Task: estimate the MACE-MPA-0 (machine-learned potential) result for orthorhombic V$_{2}$RuCoSi$_{2}$ (vanadium ruthenium cobalt silicide) (space group Pmn2$_{1}$, #31).
Answer: softest optical mode frequency at q = 0 (negative if unstable) 92.42 cm-1

Task: estimate the PET-OMat-S (machine-learned potential) result for HfZrN2 (space group I41/amd).
Answer: softest optical mode frequency at q = 0 (negative if unstable) 118.0 cm-1

Task: estimate the DFT-PBEsol result for trigonal AlInCO (space group P3m1, #156).
Answer: softest optical mode frequency at q = 0 (negative if unstable) 123.1 cm-1

Task: estimate the PBE+D3(BJ) result for orthorhombic NbMoSe$_{4}$ (niobium molybdenum selenide) (space group Pmmn, #59).
Answer: softest optical mode frequency at q = 0 (negative if unstable) 25.02 cm-1

Q: What does PET-OMAD-S (machine-learned potential) give for monoclinic In-Sn compound In$_{3}$Sn$_{2}$ (space group C2/m, #12) (remark: doubtful: it relaxed to a cell whose proportions differ from the given one's by over 8%)?
A: The softest optical mode frequency at q = 0 (negative if unstable) is 28.16 cm-1.

Q: What does PET-MAD-S 1.6 (machine-learned potential) give for rhombohedral SnGeSeTe (space group R3m, #160)?
A: The softest optical mode frequency at q = 0 (negative if unstable) is 51.83 cm-1.

Task: estimate the PET-OMAD-S (machine-learned potential) result for orthorhombic IrPtSi$_{2}$ (iridium platinum silicide) (space group Pmc2$_{1}$, #26).
Answer: softest optical mode frequency at q = 0 (negative if unstable) 55.65 cm-1

Q: What does DFT-PBE give for hexagonal WSiC$_{2}$ (space group P6$_{3}$mc, #186)?
A: The softest optical mode frequency at q = 0 (negative if unstable) is 51.48 cm-1.

Q: What does DFT-PBE give for trigonal Au-Cu-Sn compound AuCuSn$_{2}$ (space group P-3m1, #164)?
A: The softest optical mode frequency at q = 0 (negative if unstable) is 77.35 cm-1.

Q: What does MACE-MPA-0+D3(BJ) (machine-learned potential) give for triclinic vanadyl arsenate (VAsO$_{5}$) (space group P-1, #2) (remark: doubtful: it relaxed to a cell whose proportions differ from the given one's by over 8%)?
A: The softest optical mode frequency at q = 0 (negative if unstable) is 87.90 cm-1.

Q: What does DFT-PBEsol give for tetragonal Ti-Au-Cu compound Ti$_{2}$AuCu (space group P4mm, #99)?
A: The softest optical mode frequency at q = 0 (negative if unstable) is 139.3 cm-1.

Task: estimate the PET-OMAD-S (machine-learned potential) result for orthorhombic Al$_{2}$GaNAs$_{2}$ (space group Imm2, #44).
Answer: softest optical mode frequency at q = 0 (negative if unstable) 90.58 cm-1

Q: What does DFT-PBEsol give for trigonal HfTa$_{2}$C$_{3}$ (hafnium tantalum carbide) (space group P-3m1, #164)?
A: The softest optical mode frequency at q = 0 (negative if unstable) is 109.8 cm-1.

Q: What does PET-OMat-S+D3(BJ) (machine-learned potential) give for monoclinic MoW$_{2}$S$_{4}$Se$_{2}$ (space group Cm, #8)?
A: The softest optical mode frequency at q = 0 (negative if unstable) is 103.1 cm-1.

Q: What does PET-MAD-S 1.6 (machine-learned potential) give for trigonal Zn$_{2}$Hg$_{2}$S$_{3}$Se (space group P3m1, #156)?
A: The softest optical mode frequency at q = 0 (negative if unstable) is 21.16 cm-1.

Task: estimate the EAM (force field) result for trigonal Pt-Au-Cu compound PtAu$_{2}$Cu$_{9}$ (space group P-3m1, #164).
Answer: softest optical mode frequency at q = 0 (negative if unstable) 56.36 cm-1

Q: What does PET-MAD-S 1.6 (machine-learned potential) give for W2MoSi6 (space group C2/m)?
A: The softest optical mode frequency at q = 0 (negative if unstable) is 128.7 cm-1.

Task: estimate the PET-OMat-S (machine-learned potential) result for monoclinic Co-Al compound CoAl$_{7}$ (space group C2/m, #12).
Answer: softest optical mode frequency at q = 0 (negative if unstable) 70.17 cm-1

Task: estimate the PET-MAD-S 1.6 (machine-learned potential) result for Ba4BiSb (space group I4mm).
Answer: softest optical mode frequency at q = 0 (negative if unstable) 46.70 cm-1

Task: estimate the DFT-PBE result for TaVP2 (space group Imm2).
Answer: softest optical mode frequency at q = 0 (negative if unstable) 175.3 cm-1

Task: estimate the MACE-MPA-0 (machine-learned potential) result for monoclinic Ta$_{3}$Ge$_{2}$Si$_{4}$ (space group C2, #5).
Answer: softest optical mode frequency at q = 0 (negative if unstable) 112.4 cm-1

Task: estimate the PET-OMat-S (machine-learned potential) result for orthorhombic Ru-Ni compound Ru$_{5}$Ni (space group Pmn2$_{1}$, #31).
Answer: softest optical mode frequency at q = 0 (negative if unstable) 83.96 cm-1

Task: estimate the PET-OMat-S (machine-learned potential) result for tetragonal Ti$_{2}$NbN$_{3}$ (titanium niobium nitride) (space group I4/mmm, #139).
Answer: softest optical mode frequency at q = 0 (negative if unstable) -120.0 cm-1

Q: What does DFT-PBEsol give for rhombohedral Cd$_{2}$AsCl (space group R3m, #160)?
A: The softest optical mode frequency at q = 0 (negative if unstable) is 28.60 cm-1.